At the r2SCAN+rVV10 level, bis(acetylacetonato)dicarbonylruthenium adsorbed on clean Cu(111) (supercell area of 1.48 nm²) (remark: the adsorbed molecule has a nearly broken bond) shows a Δμ per cell on adsorption (positive for positive end outward) of 0.97 e Å, a work function change upon adsorption of -1.19 eV, a ZPE correction to E_ads of -0.09 eV and a harmonic adsorption entropy at 250 °C and 1 bar of -203 J/(mol K).